First-principles data

## defect complex of an oxygen vacancy and an added nitrogen atom near the a-HfO₂/a-In₂O₃ heterointerface, 2.4 Å into the amorphous In2O3 from interface 1
DFT (r2SCAN) results
remark: one site in one model; the glass itself may hold the carrier; includes a wider rearrangement of the stack; the same calculation in HSE06 missed its lab check
(+4/+2) charge transition level above the VBM of amorphous In₂O₃: 1.05 eV